Computed values

ordered CdSe0.5Te0.5 in I-42d, #122, under 1 GPa by HSE06 -> a-axis lattice constant 6.309 Å, length of lattice vector c 12.60 Å, crystal density 5.714 g cm⁻³, nearest-neighbor distance averaged over all atoms 2.693 Å, shortest Te–X distance (X in the first shell) 2.811 Å, longest Te–X distance (X = first-shell neighbor) 2.811 Å
Bi2LuNaO6 in R3, #146 by r²SCAN -> a-axis lattice constant 5.719 Å, length of lattice vector c 15.52 Å, crystal density 8.066 g cm⁻³, nearest-neighbor distance averaged over all atoms 2.177 Å